Calculations on LiCo2AlO4 (space group P-42m, tetragonal) with r²SCAN+U yield a computed E_g^dir of 3.01 eV.
Calculations on LiCuGe3Te4 (space group P3m1, trigonal) with r²SCAN+D4 yield a computed E_g^dir of 0.84 eV.
Calculations on Mg(BF4)I (space group P3, trigonal) with r²SCAN yield an enthalpy of formation of -2.79 eV atom⁻¹.
Calculations on AgLaO2 (space group R-3m) with r²SCAN yield a volume per atom of 19.4 Å3/atom.
Calculations on CaYNi4 (space group F-43m, cubic) with r²SCAN yield an enthalpy of formation of -0.24 eV atom⁻¹.
Calculations on Li2MnOTe (space group P4/mmm, tetragonal) with GGA-PBE yield a volumetric mass density of 4.82 g/cm^3, a ΔE vs. competing phases of 57 meV atom⁻¹ and a cohesion energy of 3.71 eV atom⁻¹.
Calculations on Na3PtH5 (space group Imm2) with r²SCAN yield a volume per atom of 14.0 Å3/atom.
With r²SCAN+U, we obtain for PbNiO3 (space group Pnma, orthorhombic) a volumetric mass density of 9.22 g/cm^3 and a ΔE vs. competing phases of 16 meV atom⁻¹.
Calculations on Sr6N3H2Br (space group P-3m1, trigonal) with r²SCANh yield an enthalpy of formation of -1.00 eV atom⁻¹.
With GGA-PBE, we obtain for PrIrGe (space group Pnma, orthorhombic) a volume per atom of 20.6 Å3/atom.
With r²SCAN+rVV10, we obtain for Y3O3ICl2 (space group C2/m, monoclinic) a volumetric mass density of 4.56 g/cm^3 and a cohesion energy of 6.18 eV atom⁻¹.
Calculations on UNbO4(OH)2 (space group P21/c, monoclinic) with r²SCAN+rVV10 yield a volumetric mass density of 6.14 g/cm^3, a ΔE vs. competing phases of 60 meV atom⁻¹ and a cohesion energy of 5.98 eV atom⁻¹.
Calculations on Sc3Ni2In4 (space group P-6, hexagonal) with r²SCAN yield an enthalpy of formation of -0.54 eV atom⁻¹.
Calculations on La2MnFeO6 (space group P-1, triclinic) (transition: Curie) with r²SCAN+U linear response, Monte Carlo yield a linear-response Curie temperature T_C of 299 K.
With r²SCAN+rVV10, we obtain for CaAl2Se4 (space group I-4, tetragonal) a net spin moment of 0.00 Bohr magnetons per atom.
With r²SCAN, we obtain for IrBS3 (space group C2/m, monoclinic) a volumetric mass density of 6.58 g/cm^3, a cohesion energy of 4.78 eV atom⁻¹ and a Fermi-level density of states of 0.04 per eV per atom.
With r²SCAN+rVV10, we obtain for Ta2NbI7 (space group I4/mmm, tetragonal) an enthalpy of formation of -0.54 eV atom⁻¹.
With r²SCAN, we obtain for LaMgRh3Ga (space group P-6m2, hexagonal) a volume per atom of 17.9 Å3/atom.
Calculations on Ag2CdGeS4 (space group I-42m, tetragonal) with r²SCAN yield a volume per atom of 23.0 Å3/atom.
Calculations on BaNi2F6 (space group Fm-3m, cubic) (start: r²SCAN) with spin-polarised G0W0@r²SCAN (with PBEsol+U's spin-orbit coupling added) yield a r2SCAN+G0W0 band gap with SOC of 6.63 eV, an exchange splitting of the conduction band edge from G0W0 on top of r2SCAN including spin-orbit coupling of 0.00 eV and a position of the lowest empty d state relative to the CBM from r²SCAN-based G₀W₀ with spin-orbit coupling of 0.00 eV.
With r²SCAN, we obtain for Co9In2Ga8 (space group P4/mmm, tetragonal) a net spin moment of 0.02 Bohr magnetons per atom.
With r²SCAN, we obtain for Zr2GeH (space group I4/mcm, tetragonal) a volume per atom of 15.5 Å3/atom.
Calculations on Gd5CuSb3 (space group P63/mcm, hexagonal) with GGA-PBE yield a volume per atom of 26.5 Å3/atom.
Calculations on K3Cu4Fe2S6 (space group C2/m, monoclinic) with r²SCAN yield a site magnetic moment (max.) of 3.34 μ_B, a spontaneous magnetization of 0.00 T and an energy by which FM order is favored over the best competing order of -20 meV per magnetic atom.
Calculations on Ni2Ga3Bi (space group R-3m, rhombohedral) with r²SCAN yield a bulk modulus of 49 GPa.
Calculations on PaRhZn (space group P63/mmc, hexagonal) with r²SCAN yield a net spin moment of 0.00 Bohr magnetons per atom.
Calculations on TlHg3O2F3 (space group C2/c, monoclinic) with r²SCAN+rVV10 yield an enthalpy of formation of -1.16 eV atom⁻¹.
Calculations on Tl2TiWO6 (space group R3m, rhombohedral) with HSE yield a computed E_g of 2.44 eV.
Calculations on VCo5Pt2 (space group Amm2) with r²SCAN yield a computed E_g of 0.00 eV.
With r²SCAN+rVV10, we obtain for Ba4NAt4Cl (space group I222, orthorhombic) an enthalpy of formation of -1.80 eV atom⁻¹.
With r²SCAN+U, we obtain for K3CrO4 (space group Pnma) a volume per atom of 17.0 Å3/atom.
With r²SCAN, we obtain for La3Pb5 (space group Cmcm, orthorhombic) a net spin moment of 0.00 Bohr magnetons per atom.